Within DFT (LDA), Ba2ZrTiO6 (Fm-3m) is found to have a lowest optical phonon at the zone centre (negative if imaginary) of 124.0 cm⁻¹.